compound & symmetry & case & method & remark & result & measured \\
\hline
Sc$_{2}$IrPt$_{3}$Si$_{4}$ & P$\bar{4}$m2 & 193Ir Mössbauer spectrum & r2SCAN & - & QS(Ir) -1.32 mm/s; electric field gradient V$_{zz}$ at Ir -8.58 ×10²¹ V/m²; iridium electric field gradient (EFG) asymmetry parameter 0.00 & - \\
Sr$_{3}$NiIr$_{2}$O$_{9}$ & P$\bar{3}$m1 & - & r²SCAN+U & - & electric field gradient V$_{zz}$ at Ir -1.97 ×10²¹ V/m²; iridium electric field gradient (EFG) asymmetry parameter 0.00 & - \\
BiNbO4 & P-1 & Cl on O's site, site 2i at 0.49 0.1 0.32, in the growth that favours it most & r²SCAN with HSE06 band edges & further charges may be stable & E$_{form}$ (E$_{F}$ at midgap) 1.04 eV & - \\
ZrIrGa & Pnma & - & r2SCAN & - & electric field gradient V$_{zz}$ at Ir 24.2 ×10²¹ V/m²; iridium electric field gradient (EFG) asymmetry parameter 0.67 & - \\
Rb3Pa2Se5Cl2 & I4/mmm & - & r²SCAN+rVV10 & - & DOS(E$_{F}$) 0.93 per eV per atom; γ$_{bare}$ 26.3 mJ/(mol K²) & - \\
La$_{2}$Rh$_{3}$IrGa$_{4}$ & P$\bar{4}$m2 & - & r2SCAN & - & electric field gradient V$_{zz}$ at Ir 9.12 ×10²¹ V/m²; iridium electric field gradient (EFG) asymmetry parameter 0.00 & - \\
Al2VS4 & C2/m & - & r²SCAN + spin-orbit coupling & - & magnetocrystalline anisotropy constant 0.0079 MJ/m³; magnetic anisotropy energy (MAE) 0.0059 meV per magnetic atom & - \\
Bi2MgF12 & P-1 & holes & HSE06 + spin-orbit coupling & The holes are so heavy that they may hop rather than move in bands, which the calculation assumes & thermopower at 300 K for a doping level of 1e+18 cm⁻³ 730 μV K⁻¹; thermopower at 300 K for a doping level of 1e+19 cm⁻³ 532 μV K⁻¹; thermopower at 300 K for a doping level of 1e+20 cm⁻³ 334 μV K⁻¹; thermopower at 300 K for a doping level of 1e+21 cm⁻³ 145 μV K⁻¹ & - \\
La3IrAg & Pnma & - & r2SCAN & - & electric field gradient V$_{zz}$ at Ir 38.5 ×10²¹ V/m²; iridium electric field gradient (EFG) asymmetry parameter 0.15; abs(C$_{Q}$) for Ir 760 MHz; highest NQR transition frequency for Ir 381 MHz & - \\
HfNiRu$_{2}$B & P4/mmm & - & r²SCAN + spin-orbit coupling & - & m$_{L}$(Hf) with spins along the c direction -0.007 Bohr magnetons; m$_{L}$(Ni) with spins along the c direction 0.014 Bohr magnetons; m$_{L}$(Ru) with spins along the c direction 0.010 Bohr magnetons; nickel orbital moment m$_{orb}$ for S ∥ a 0.005 Bohr magnetons; ruthenium orbital moment m$_{orb}$ for S ∥ a 0.018 Bohr magnetons & - \\
BaCrIO$_{6}$ & P312 & - & r²SCAN + spin-orbit coupling & - & m$_{L}$(Cr) with spins along the c direction -0.026 Bohr magnetons; chromium orbital moment m$_{orb}$ for S ∥ a -0.025 Bohr magnetons & - \\
La$_{2}$Ti$_{2}$O$_{7}$ (lanthanum dititanate) & P2$_{1}$ & structure relaxed at the r²SCAN level & G0W0 and the Bethe-Salpeter equation, for the lowest exciton, which may be dark or indirect & - & calculated optical bandgap (E$_{g}$^opt) 4.07 eV & band gap = 3.8 eV (monoclinic perovskite) \\
Cu$_{2}$MnSnSe$_{2}$S$_{2}$ & C2 & - & r2SCAN & - & Cu root mean square displacement (1D RMSD) at 0 K 0.055 Å; Mn root mean square displacement (1D RMSD) at 0 K 0.051 Å; Sn root mean square displacement (1D RMSD) at 0 K 0.039 Å; Se root mean square displacement (1D RMSD) at 0 K 0.044 Å; S root mean square displacement (1D RMSD) at 0 K 0.052 Å & - \\
Ca$_{2}$Pt$_{4}$AuSi$_{3}$ & P$\bar{4}$m2 & 197Au Mössbauer spectrum & r2SCAN & - & QS(Au) -0.10 mm/s; electric field gradient V$_{zz}$ at Au -0.94 ×10²¹ V/m²; gold electric field gradient (EFG) asymmetry parameter 0.00 & - \\
YAlO$_{3}$(010) with a Sn(100) overlayer & - & - & r²SCAN+rVV10 & this method failed a lab check: a work of adhesion's change between two substrates & W$_{sep}$ 0.33 J m-2; min(W$_{sep}$, 2γ_metal) 0.33 J m-2; contact angle 117 deg & - \\
palmierite (potassium lead sulfate) & - & Cl atom occupying an O lattice site, crystallographic site 6c, frac. coords. [0, 0, 0.33] & r²SCAN with HSE06 band edges & - & unpaired-electron count n$_{unp}$ at a net charge of +1 0.00; unpaired-electron count n$_{unp}$ at a net charge of 0 1; unpaired-electron count n$_{unp}$ at a net charge of -1 0.00 & - \\
CuZnGaSe$_{3}$ & Cm & F atom occupying a Se lattice site, at (0.5, 0, 0.76), Wyckoff 2a & HSE06 & - & (+1/-1) thermodynamic transition level above the valence band edge 1.05 eV; (+1/-1) thermodynamic transition level below the conduction band edge 0.15 eV & - \\
Sc4ZrCo5 & P4/mmm & - & r²SCAN + spin-orbit coupling & - & m$_{L}$(Zr) with spins along the c direction -0.015 Bohr magnetons; zirconium orbital moment m$_{orb}$ for S ∥ a -0.013 Bohr magnetons & - \\
La$_{2}$Ni$_{4}$AuSn$_{3}$ & P$\bar{4}$m2 & - & r2SCAN & - & electric field gradient V$_{zz}$ at Au 15.6 ×10²¹ V/m²; gold electric field gradient (EFG) asymmetry parameter 0.00 & - \\
Fe$_{2}$GaSi & P4/mmm & - & r2SCAN & - & paramagnetic Curie–Weiss temperature 6.5 K & - \\
La$_{3}$Ge$_{3}$Cl$_{2}$ & C2/m & - & HSE06 + spin-orbit coupling & - & thermoelectric power of the undoped crystal at 300 K -7 μV K⁻¹ & - \\
DyAu3Al7 & R-3c & 197Au Mössbauer spectrum & r2SCAN & - & QS(Au) -0.72 mm/s; electric field gradient V$_{zz}$ at Au -6.04 ×10²¹ V/m²; gold electric field gradient (EFG) asymmetry parameter 0.86 & - \\
Pt4CuAl3 & I4/mmm & - & r2SCAN & - & electric field gradient V$_{zz}$ at Pt 12.5 ×10²¹ V/m²; platinum electric field gradient (EFG) asymmetry parameter 0.54 & - \\
Mn$_{2}$TaSe$_{6}$ & C2/m & - & r²SCAN + spin-orbit coupling & - & orbital magnetic moment of manganese with spins along [4 0 $\bar{3}$] 0.029 Bohr magnetons; m$_{orb}$(Mn) for M ∥ b 0.026 Bohr magnetons & - \\
ScPd$_{5}$Au$_{2}$ & Pbam & - & r2SCAN & - & abs(C$_{Q}$) for Au 99.8 MHz; highest NQR transition frequency for Au 50.6 MHz & - \\
BaTiTeO6 & P312 & - & r2SCAN & - & Ba root mean square displacement (1D RMSD) at 0 K 0.040 Å; Ti root mean square displacement (1D RMSD) at 0 K 0.042 Å; Te root mean square displacement (1D RMSD) at 0 K 0.031 Å; O root mean square displacement (1D RMSD) at 0 K 0.058 Å & - \\
ordered CuGeAs$_{0.5}$P$_{1.5}$ & C2 & - & r2SCAN & - & Cu root mean square displacement (1D RMSD) at 298 K 0.099 Å; Ge root mean square displacement (1D RMSD) at 298 K 0.094 Å; As root mean square displacement (1D RMSD) at 298 K 0.094 Å; P root mean square displacement (1D RMSD) at 298 K 0.094 Å & - \\
rhombohedral lanthanum aluminate & - & complex of an O-site vacancy and an Al-site vacancy & HSE06 & a level of v_Al–v_O may be missing & metastable (0/-1) thermodynamic transition level above the valence band edge 0.83 eV; metastable (0/-1) thermodynamic transition level below the conduction band edge 4.63 eV & - \\
CaAu$_{2}$Sn & P6$_{3}$/mmc & - & r2SCAN & - & electric field gradient V$_{zz}$ at Au -2.45 ×10²¹ V/m²; gold electric field gradient (EFG) asymmetry parameter 0.00 & - \\
HfO$_{2}$ (hafnium oxide) & Pca2$_{1}$ & Sc atom occupying a Hf lattice site, defect formation energy minimized over growth conditions & r²SCAN with HSE06 band edges & - & energy of formation for net charge +1 with the electron chemical potential at the VBM 0.81 eV; energy of formation for net charge 0 with the electron chemical potential at the VBM 1.60 eV; energy of formation for net charge -1 with the electron chemical potential at the VBM 2.53 eV & - \\
CsAgOsBr$_{6}$ & P312 & - & r²SCAN+rVV10 & - & electric field gradient V$_{zz}$ at Os -34.4 ×10²¹ V/m²; osmium electric field gradient (EFG) asymmetry parameter 0.00; abs(C$_{Q}$) for Os 714 MHz; highest NQR transition frequency for Os 357 MHz; bromine electric field gradient (EFG) asymmetry parameter 0.36 & - \\
Ba$_{2}$IrAu & P2$_{1}$/m & 197Au Mössbauer spectrum & r2SCAN & - & QS(Au) 1.69 mm/s; electric field gradient V$_{zz}$ at Au 15.7 ×10²¹ V/m²; gold electric field gradient (EFG) asymmetry parameter 0.34 & - \\